compound  symmetry  system  theory  remark  result
Zr2Ir  #140  -  DFT-r2SCAN  -  density of states N(E) averaged over approximately E_F ± 0.2 eV 0.981 states/eV per atom
NaBO2  C2/c  -  rVV10  -  conduction-band effective mass 0.56 m₀
SnHfV2S8  #10  -  r²SCAN+D3(BJ)  without LO-TO splitting  top zone-centre optical mode 351 cm-1
WNb2CN2  Amm2  -  rMS-RPBEl  -  density of states N(E) averaged over approximately E_F ± 0.2 eV 0.112 states/eV per atom
La7In  Fm-3m  -  mBEEF  -  density of states N(E) averaged over approximately E_F ± 0.2 eV 1.309 states/eV per atom
L12 TiPd3  -  +3% axial strain in the [111] direction  OFR2  -  total energy per atom referenced to zero strain 11.52 meV per atom; uniaxial stress (tension positive) 8.491 GPa
NaAlSe2  #166  -  BEEF-vdW  -  bulk modulus 48 GPa
KYIn2I6  R3  -  DFT-HSE06  -  density 3.879 g/cc; average nearest-neighbor distance 3.169 Å; unit-cell edge length a 8.624 Å; length of lattice vector c 22.32 Å; average I nearest-neighbor distance 3.038 Å
Mn3GaN  #123  -  MACE-MPA-0 (machine-learned potential)  not the ground state  E_f -0.4 eV per atom
Hf3TaC  #221  -  MACE-MPA-0 (machine-learned potential)  -  Hill-averaged shear modulus G_H 49.34 GPa; modulus of elasticity (Hill average) 133.6 GPa; C11 229.0 GPa; C12 114.1 GPa; C44 44.57 GPa; Poisson's ratio (Voigt–Reuss–Hill average) 0.354
ordered Sn0.125Ge0.125Si0.75  #111  -  DFT-r2SCAN  -  unit-cell edge length a 5.604 Å; length of lattice vector c 5.611 Å; density 3.391 g/cc; average nearest-neighbor distance 2.406 Å
Zr2InZn6  #191  -  DFT-PBEsol  -  bulk modulus 97 GPa
ordered InPSTe0.5Se2.5  #1  -  DFT-PBEsol  -  conduction-band effective mass 0.86 m₀
Mg2CdTeSe2  #9  -  DD-PBE0  -  theoretical bandgap energy 2.9 eV
HfSn3Zr4N2  #69  -  rev-vdW-DF2  -  density of states N(E) averaged over approximately E_F ± 0.2 eV 0.714 states/eV per atom
NaGeP  #186  -  AM05  -  theoretical bandgap energy 0.6 eV
SeTe2  #1  -  HSE06+D3  without LO-TO splitting  top zone-centre optical mode 197 cm-1
AlSbO4  P3121  on the lattice of AlAsO4  DFT-PBEsol  -  mean high-frequency relative permittivity 3.301; orientationally averaged refractive index in the long-wavelength limit 1.817; birefringence n_∥ − n_⊥ relative to the optic axis 0.017
ordered In2STe1.5Se0.5  #1  (010) plane strained biaxially by +1%  DFT-PBEsol  -  total energy per atom referenced to zero strain 0.681 meV per atom; mean in-plane stress σ_∥ (positive = tensile) 0.345 GPa
Ru2GeAl  #123  -  DFT-r2SCAN  -  density of states N(E) averaged over approximately E_F ± 0.2 eV 0.473 states/eV per atom; Fermi-surface average of v_F 5.051 10⁵ m/s; orientationally averaged unscreened plasma frequency 6.664 eV; basal-plane Drude plasma energy ħω_p 6.795 eV; Drude plasma energy ħω_p along the c axis 6.396 eV; orientation-averaged ρλ product 9.218 10⁻¹⁶ Ω m²
InAlO3  #148  -  PET-OMat-S (machine-learned potential)  -  cell volume per atom 11 Å³ per atom
RhIrAl2  Fm-3m  -  DFT-r2SCAN  -  E_f -1.1 eV per atom
ordered Cd2SnSe0.5Te2.5  #156  -  MACE-MPA-0 (machine-learned potential)  -  E_f -0.3 eV per atom
V4CoAg  #123  -  DFT-HSE06  -  lowest optical-branch frequency at the BZ center (negative for an imaginary mode) 45.67 cm-1
Sr2AuAl7  #115  -  DFT-PBEsol  -  density of states N(E) averaged over approximately E_F ± 0.2 eV 0.238 states/eV per atom
CuAu-ordered Ga0.5Al0.5N  -  sheared by +1.12% between the [100] and [001] axes  HSEsol  -  theoretical bandgap energy 4.1 eV
ScPt2Zn  #139  -  rev-vdW-DF2  -  cell volume per atom 16 Å³ per atom
ordered Si0.25Ge0.75Cl2  #6  -  r²SCAN+D3(BJ)  -  theoretical bandgap energy 1.8 eV
CsCdGaCl6  #149  -  DFT-PBEsol  -  cell volume per atom 31 Å³ per atom
MoSi2-type Au2Al  -  (001)-plane biaxial strain: +1%, cell clamped out of plane  DFT (LDA)  without LO-TO splitting  top zone-centre optical mode 209 cm-1
Cd2Pb2SeS3  C2  -  DFT-PBEsol  -  cell volume per atom 23 Å³ per atom
NbW  #65  under 10 GPa pressure  DFT-r2SCAN  -  total EPC strength λ 0.280; electron mean free path (EMFP) at 300 K 16.64 nm